Simulation summary

compound & system & method & remark & isotropic ¹⁷O hyperfine coupling [MHz] & principal ¹⁷O hyperfine value (smallest in size) [MHz] & principal ¹⁷O hyperfine value (middle in size) [MHz] & principal ¹⁷O hyperfine value (largest in size) [MHz] \\
\hline
amorphous ternary oxide containing indium and gallium in a mole ratio of 3 to 1 & O atom (neighbours Ga at 1.86 Å (which has 3 O), In at 2.21 Å (6 O), In at 2.27 Å (5 O); 3.04 Å from the defect) at an O vacancy (charge +1; the missing O was bonded to 2 In and 1 Ga; nearest metals Ga at 1.8 Å, In at 2.5 Å, In at 2.6 Å, Ga at 2.9 Å and In at 3.6 Å) & r2SCAN & not checked against measurements; a learned potential made the glass; it may ionize in a larger cell; this form is never the stable one in HSE06 & -44.7 & -32.9 & -33.4 & -67.8 \\
amorphous In-Ga-Zn oxide (In:Ga:Zn = 1:2:1) & O atom (neighbours Ga at 1.88 Å (which has 4 O), Ga at 1.94 Å (4 O), In at 2.19 Å (5 O), In at 2.43 Å (5 O); 2.96 Å from the defect) at an O vacancy holding one H (charge 0; as H on metal; the missing O was bonded to 3 In and 1 Ga; nearest metals Ga at 2.2 Å, In at 2.4 Å, In at 2.5 Å, In at 2.6 Å and Zn at 3.1 Å) & r2SCAN & not checked against measurements; a learned potential made the glass; it may ionize in a larger cell; this form is never the stable one in HSE06 & -111 & -99.0 & -100 & -133 \\
amorphous In-Ga-Zn oxide (In:Ga:Zn = 4:2:3) & O atom (neighbours Ga at 1.81 Å (which has 3 O), In at 2.05 Å (6 O), In at 2.11 Å (5 O); 2.64 Å from the defect) at an O vacancy (charge +1; the missing O was bonded to 1 In, 1 Ga and 1 Zn; nearest metals Ga at 1.7 Å, Zn at 1.9 Å, In at 2.1 Å, In at 3.2 Å and Ga at 3.3 Å) & r2SCAN & not checked against measurements; a learned potential made the glass; this form is never the stable one in HSE06 & -40.8 & -26.2 & -26.8 & -69.2 \\
amorphous form of InGaZnO₄ & O atom (neighbours Zn at 1.95 Å (which has 4 O), In at 2.18 Å (5 O), In at 2.21 Å (4 O), In at 2.26 Å (5 O); 3.16 Å from the defect) at an O vacancy (charge +1; the missing O was bonded to 2 In and 1 Zn; nearest metals In at 1.9 Å, In at 2.2 Å, Zn at 2.5 Å, Ga at 3.4 Å and Ga at 3.6 Å) & r2SCAN & not checked against measurements; a learned potential made the glass; this form is never the stable one in HSE06 & -35.9 & -28.7 & -28.9 & -50.1 \\
amorphous In-Ga-Zn oxide (In:Ga:Zn = 1:3:2) & O atom (neighbours Ga at 1.83 Å (which has 4 O), Ga at 1.94 Å (5 O), In at 2.17 Å (5 O); 3.33 Å from the defect) at an O vacancy (charge +1; the missing O was bonded to 2 In and 2 Zn; nearest metals In at 1.9 Å, In at 2.3 Å, Zn at 2.3 Å, Zn at 2.4 Å and Zn at 3.4 Å) & LAK on r2SCAN geometries & not checked against measurements; a learned potential made the glass; this form is never the stable one in HSE06 & -43.3 & -35.0 & -35.4 & -59.5 \\
amorphous In-Ga-Zn-O (In:Ga:Zn = 1:4:1) & O atom (neighbours Ga at 1.83 Å (which has 4 O), Ga at 1.87 Å (5 O), In at 2.16 Å (5 O); 3.25 Å from the defect) at an O vacancy (charge +1; the missing O was bonded to 1 Ga and 2 Zn; nearest metals Zn at 1.6 Å, Ga at 2.0 Å, Zn at 2.2 Å, Ga at 3.2 Å and In at 3.6 Å) & r2SCAN & not checked against measurements; a learned potential made the glass; this form is never the stable one in HSE06 & -25.7 & -15.5 & -16.0 & -45.7 \\
amorphous ternary oxide containing gallium and zinc in a mole ratio of 2 to 1 & O atom (neighbours Ga at 1.81 Å (which has 4 O), Ga at 1.90 Å (4 O), Ga at 2.14 Å (5 O); 2.38 Å from the defect) at an O vacancy (charge +1; the missing O was bonded to 2 Ga and 1 Zn; nearest metals Zn at 1.6 Å, Ga at 1.7 Å, Ga at 3.1 Å, Ga at 3.3 Å and Ga at 3.3 Å) & r2SCAN & not checked against measurements; a learned potential made the glass; this form is never the stable one in HSE06 & -48.8 & -35.6 & -35.7 & -75.0 \\
amorphous In-Ga-Zn oxide (In:Ga:Zn = 2:1:2) & O atom (neighbours Zn at 1.90 Å (which has 3 O), In at 2.21 Å (4 O), In at 2.27 Å (4 O), In at 2.37 Å (6 O); 2.87 Å from the defect) at an O vacancy (charge +1; the missing O was bonded to 1 In and 3 Zn; nearest metals In at 2.2 Å, Zn at 2.2 Å, Zn at 2.3 Å, Zn at 2.5 Å and Zn at 3.7 Å) & HSE06 on r2SCAN geometries & not checked against measurements; a learned potential made the glass; it may ionize in a larger cell; this form is never the stable one in HSE06 & -104 & -92.0 & -93.0 & -126 \\
amorphous In-Ga-Zn-O (In:Ga:Zn = 1:3:6) & O atom (neighbours Ga at 1.84 Å (which has 3 O), Ga at 1.85 Å (4 O), Zn at 1.96 Å (4 O); 3.06 Å from the defect) at an O vacancy (charge +1; the missing O was bonded to 2 Ga and 2 Zn; nearest metals Ga at 1.9 Å, Zn at 2.4 Å, Zn at 2.4 Å, Ga at 2.7 Å and Ga at 3.5 Å) & LAK on r2SCAN geometries & not checked against measurements; a learned potential made the glass; this form is never the stable one in HSE06 & -42.3 & -28.8 & -28.9 & -69.4 \\
amorphous ternary oxide containing indium and gallium in a mole ratio of 1 to 2 & O atom (neighbours Ga at 1.81 Å (which has 3 O), Ga at 1.98 Å (6 O), In at 2.02 Å (6 O); 3.26 Å from the defect) at an O vacancy (charge +1; the missing O was bonded to 2 In and 1 Ga; nearest metals Ga at 1.9 Å, In at 2.1 Å, In at 2.7 Å, Ga at 3.5 Å and Ga at 3.5 Å) & HSE06 on r2SCAN geometries & not checked against measurements; a learned potential made the glass; this form is never the stable one in HSE06 & -22.3 & -10.6 & -11.1 & -45.2 \\
amorphous In-Ga-Zn-O (In:Ga:Zn = 3:1:2) & O atom (neighbours Ga at 1.86 Å (which has 4 O), Zn at 2.00 Å (4 O), In at 2.23 Å (5 O); H at 2.20 Å; 2.2 Å from the defect) at interstitial H (charge 0; as H on metal; nearest metals Zn at 1.7 Å, Zn at 1.9 Å, In at 2.7 Å, Ga at 3.1 Å and In at 3.3 Å) & r2SCAN & a learned potential made the glass; the structure isn't a minimum in HSE06; this form is never the stable one in HSE06 & -74.0 & -41.0 & -42.0 & -139 \\
amorphous In-Ga-Zn-O (In:Ga:Zn = 2:1:3) & O atom (neighbours Zn at 1.92 Å (which has 4 O), Ga at 2.02 Å (5 O), In at 2.26 Å (5 O), In at 2.37 Å (5 O); 2.54 Å from the defect) at an O vacancy (charge +1; the missing O was bonded to 2 In and 2 Zn; nearest metals In at 1.8 Å, Zn at 1.8 Å, Zn at 2.4 Å, In at 2.4 Å and Zn at 3.7 Å) & LAK on r2SCAN geometries & not checked against measurements; a learned potential made the glass; it may ionize in a larger cell; this form is never the stable one in HSE06 & -42.5 & -31.1 & -31.3 & -65.2 \\
amorphous form of Ga₂O₃ & O atom (neighbours Ga at 1.91 Å (which has 5 O), Ga at 2.02 Å (6 O), Ga at 2.33 Å (5 O); H at 0.996 Å; 1.0 Å from the defect) at interstitial H (charge 0; as a hydroxyl; nearest metals Ga at 2.1 Å, Ga at 2.5 Å, Ga at 2.6 Å, Ga at 3.0 Å and Ga at 3.0 Å) & LAK on r2SCAN geometries & not checked against measurements; a learned potential made the glass; it may ionize in a larger cell; this form is never the stable one in HSE06 & -125 & -112 & -113 & -150 \\
amorphous ternary oxide containing gallium and zinc in a mole ratio of 5 to 1 & O atom (neighbours Ga at 1.86 Å (which has 4 O), Ga at 1.90 Å (4 O), Ga at 1.97 Å (3 O); 2.76 Å from the defect) at an O vacancy (charge +1; the missing O was bonded to 2 Ga and 1 Zn; nearest metals Ga at 1.8 Å, Zn at 2.0 Å, Ga at 2.7 Å, Ga at 3.2 Å and Ga at 3.7 Å) & HSE06 on r2SCAN geometries & not checked against measurements; a learned potential made the glass; this form is never the stable one in HSE06 & -83.0 & -69.0 & -69.0 & -111 \\
amorphous ternary oxide containing indium and zinc in a mole ratio of 1 to 5 & O atom (neighbours Zn at 1.96 Å (which has 4 O), Zn at 2.04 Å (4 O), Zn at 2.06 Å (4 O), In at 2.11 Å (4 O); 3.11 Å from the defect) at an O vacancy (charge +1; the missing O was bonded to 2 In and 2 Zn; nearest metals Zn at 2.0 Å, In at 2.3 Å, Zn at 2.5 Å, In at 2.9 Å and Zn at 3.3 Å) & r2SCAN & not checked against measurements; a learned potential made the glass; it may ionize in a larger cell; this form is never the stable one in HSE06 & -60.9 & -52.3 & -52.4 & -78.0 \\
amorphous ternary oxide containing indium and gallium in a mole ratio of 1 to 5 & O atom (neighbours Ga at 1.78 Å (which has 3 O), Ga at 1.91 Å (4 O), Ga at 2.11 Å (5 O); 2.77 Å from the defect) at an O vacancy holding two H (charge +1; as H2; the missing O was bonded to 1 In and 2 Ga; nearest metals Ga at 1.9 Å, Ga at 2.2 Å, In at 2.4 Å, Ga at 3.3 Å and Ga at 3.6 Å) & r2SCAN & not checked against measurements; a learned potential made the glass; this form is never the stable one in HSE06 & -17.0 & -10.9 & -11.0 & -29.1 \\
amorphous In-Ga-Zn oxide (In:Ga:Zn = 2:3:1) & O atom (neighbours Zn at 1.85 Å (which has 3 O), In at 2.06 Å (4 O), In at 2.10 Å (6 O); 3.24 Å from the defect) at an O vacancy holding one H (charge 0; as H on metal; the missing O was bonded to 1 In and 2 Ga; nearest metals In at 2.0 Å, Zn at 2.2 Å, In at 3.1 Å, Ga at 3.2 Å and Ga at 3.2 Å) & LAK on r2SCAN geometries & not checked against measurements; a learned potential made the glass; this form is never the stable one in HSE06 & -63.0 & -53.2 & -53.4 & -82.3 \\
amorphous ternary oxide containing gallium and zinc in a mole ratio of 1 to 5 & O atom (neighbours Ga at 1.86 Å (which has 3 O), Zn at 1.98 Å (4 O), Zn at 2.14 Å (4 O), Zn at 2.22 Å (4 O); 2.78 Å from the defect) at an O vacancy (charge +1; the missing O was bonded to 1 Ga and 2 Zn; nearest metals Ga at 1.7 Å, Zn at 1.9 Å, Zn at 2.3 Å, Zn at 3.3 Å and Zn at 3.6 Å) & r2SCAN & not checked against measurements; a learned potential made the glass; the structure isn't a minimum in HSE06; this form is never the stable one in HSE06 & -34.5 & -22.7 & -22.8 & -58.1 \\
amorphous ternary oxide containing indium and gallium in a mole ratio of 1 to 1 & O atom (neighbours Ga at 1.87 Å (which has 5 O), In at 2.09 Å (6 O), In at 2.19 Å (4 O), In at 2.40 Å (6 O); 3.58 Å from the defect) at an O vacancy (charge +1; the missing O was bonded to 2 In and 1 Ga; nearest metals In at 2.0 Å, Ga at 3.1 Å, In at 3.1 Å, Ga at 3.2 Å and Ga at 3.2 Å) & LAK on r2SCAN geometries & not checked against measurements; a learned potential made the glass; this form is never the stable one in HSE06 & -70.4 & -58.6 & -58.9 & -93.7 \\
amorphous ternary oxide containing indium and zinc in a mole ratio of 1 to 2 & O atom (neighbours Zn at 2.00 Å (which has 4 O), Zn at 2.00 Å (4 O), Zn at 2.05 Å (4 O), In at 2.13 Å (3 O); 4.17 Å from the defect) at an O vacancy holding one H (charge 0; as H on metal; the missing O was bonded to 3 Zn; nearest metals Zn at 1.6 Å, Zn at 1.7 Å, Zn at 2.8 Å, Zn at 3.1 Å and In at 3.2 Å) & LAK on r2SCAN geometries & not checked against measurements; a learned potential made the glass; this form is never the stable one in HSE06 & -36.7 & -24.2 & -24.7 & -61.1 \\
amorphous ternary oxide containing gallium and zinc in a mole ratio of 1 to 2 & O atom (neighbours Ga at 1.86 Å (which has 4 O), Zn at 1.99 Å (3 O), Zn at 2.00 Å (4 O), Zn at 2.03 Å (3 O); 2.91 Å from the defect) at an O vacancy (charge +1; the missing O was bonded to 4 Zn; nearest metals Zn at 1.8 Å, Zn at 2.2 Å, Zn at 2.2 Å, Zn at 2.5 Å and Zn at 3.3 Å) & r2SCAN & not checked against measurements; a learned potential made the glass; it may ionize in a larger cell; this form is never the stable one in HSE06 & -137 & -129 & -129 & -151 \\
amorphous ternary oxide containing gallium and zinc in a mole ratio of 1 to 1 & O atom (neighbours Ga at 1.83 Å (which has 3 O), Ga at 1.90 Å (4 O), Zn at 2.14 Å (5 O); 2.95 Å from the defect) at an O vacancy (charge +1; the missing O was bonded to 2 Ga and 1 Zn; nearest metals Ga at 1.9 Å, Zn at 1.9 Å, Ga at 2.5 Å, Zn at 3.0 Å and Ga at 3.4 Å) & LAK on r2SCAN geometries & not checked against measurements; a learned potential made the glass; this form is never the stable one in HSE06 & -39.4 & -25.0 & -25.7 & -67.7 \\
amorphous In-Ga-Zn-O (In:Ga:Zn = 2:1:1) & O atom (neighbours Zn at 1.85 Å (which has 3 O), In at 2.07 Å (4 O), In at 2.17 Å (6 O); 3.17 Å from the defect) at an O vacancy (charge +1; the missing O was bonded to 1 In, 1 Ga and 1 Zn; nearest metals Ga at 1.6 Å, In at 2.3 Å, Zn at 2.6 Å, Ga at 3.4 Å and Zn at 3.5 Å) & r2SCAN & not checked against measurements; a learned potential made the glass; this form is never the stable one in HSE06 & -36.2 & -22.4 & -23.1 & -63.0 \\
amorphous In-Zn oxide (In:Zn = 2:1) & O atom (neighbours In at 2.07 Å (which has 3 O), In at 2.09 Å (4 O), In at 2.20 Å (6 O); 2.14 Å from the defect) at an O vacancy (charge +1; the missing O was bonded to 2 In and 2 Zn; nearest metals In at 1.8 Å, Zn at 2.3 Å, Zn at 2.6 Å, In at 2.6 Å and Zn at 3.3 Å) & r2SCAN & not checked against measurements; a learned potential made the glass; it may ionize in a larger cell; this form is never the stable one in HSE06 & -67.0 & -52.0 & -53.0 & -98.0 \\